First-principles data

When the recoil ejection of F from the surface of α-quartz SiO2(0001) with 9.7 geminal silanols per nm², then modified (added HF: 0.7 per nm²) (kick along the outward normal to the F atom, which has 1 F-Si bond to the surface and lies 2.44 Å below the highest atom, 1.44 nm² cell at 0 K, one trajectory after a recoil of 10.22 eV) is calculated with r2SCAN molecular dynamics, the restoring force on the fluorine atom at t = 5.39 fs is 3.87 eV/Å, the restoring force on the fluorine atom at t = 11.33 fs is 4.33 eV/Å, the restoring force on the fluorine atom at t = 16.97 fs is 3.66 eV/Å, the restoring force on the fluorine atom at t = 25.81 fs is 2.52 eV/Å, the restoring force on the fluorine atom at t = 34.54 fs is 1.41 eV/Å and the restoring force on the fluorine atom at t = 45.2 fs is 0.71 eV/Å.

When Ta in place of one Al atom 2.1 Å below the Al/Co-terminated CoAl(110) surface is calculated with rev-vdW-DF2, the h_Ta above the clean-surface top atomic plane is -2.02 Å, the deviation of the tantalum atom from the regular lattice position is 0.10 Å, the d_min(Ta–Co) is 2.40 Å, the d_min(Ta–Al) is 2.87 Å, the Bader charge on Ta is 0.93 e and the largest atomic displacement in the host lattice is 0.10 Å.

When the reaction Ru(tmm)(CO)3 → Ru(tmm)(CO)2* + CO* (with further changes of bonds; Ru(tmm)(CO)3 = tricarbonyl(trimethylenemethane)ruthenium) on bare NiSi(010), in the setting Pnma, whose b is the shortest axis (1.13 nm² cell, gas at 10 Pa) is calculated with transition-state theory on optB88-vdW//r2SCAN+rVV10 (remark: r2SCAN+rVV10 missed its lab check on sticking probabilities; a lower, reacted state exists; other bonds change too; the adsorbed molecule has a nearly broken bond; the product can fall back, so it assumes a further step that takes 1 s; the slab has a lower form), the log10 of the site-normalized net reaction rate in s⁻¹ at 150 °C, with competing channels neglected is 2.2, the log10 of the site-normalized net reaction rate in s⁻¹ at 250 °C, with competing channels neglected is 1.1, the log10 of the site-normalized net reaction rate in s⁻¹ at 350 °C, with competing channels neglected is -1.4 and the log10 of the site-normalized net reaction rate in s⁻¹ at 450 °C, with competing channels neglected is -3.4.

We ran r2SCAN-D4//ωB97X-D3(BJ) on the gas-phase ligand exchange RuF5 + SiH2Cl2 → RuClF4 + SiH2ClF (remark: not checked against measurements) and found that its ΔrH(298 K) is -102.3 kJ mol⁻¹.